{"compound": "CdCr2S4 thiospinel", "system": "-1% biaxial strain in the (001) plane", "method": "DFT-HSE06", "net magnetic moment μ [μB/atom]": 0.86, "experiment": "unstrained CdCr2S4 (spinel, Fd-3m): saturation moment per atom 0.843 μB"}
{"compound": "HfSnO4", "space_group": "P2/c", "method": "MACE-MPA-0 (machine-learned potential)", "formation energy [eV/atom]": -2.74}
{"compound": "cubic SrTiO3", "system": "+1% biaxial strain in the (001) plane", "method": "rigid-ion Morse (force field)", "E_strained − E_unstrained [meV per atom]": 1.871, "average in-plane stress (tensile positive) [GPa]": 2.443}
{"compound": "ordered CdSe0.5Te0.5", "space_group": "P3m1", "system": "-0.5% biaxial strain in the (11-20) plane", "method": "Stillinger-Weber (force field)", "E_strained − E_unstrained [meV per atom]": 0.427, "average in-plane stress (tensile positive) [GPa]": -0.441}
{"compound": "Y2Zr2O7", "space_group": "Fd-3m", "system": "-2.4% biaxial strain in the (001) plane, other dimensions held", "method": "r²SCAN+rVV10", "effective mass of electrons [mₑ]": 0.75}
{"compound": "GeSi3", "space_group": "P3m1", "method": "DFT-HSE06", "calculated energy gap [eV]": 1.14}
{"compound": "Y2Pd2Pb", "space_group": "P4/mbm", "system": "+1% uniaxial strain along [001]", "method": "DFT-PBEsol", "remark": "doubtful", "D(E) averaged from about 0.2 eV below to about 0.2 eV above EF [states/eV per atom]": 0.559, "E_strained − E_unstrained [meV per atom]": 0.532}
{"compound": "ScBN2", "space_group": "P-3m1", "method": "rev-vdW-DF2", "volume [A^3/atom]": 9.9}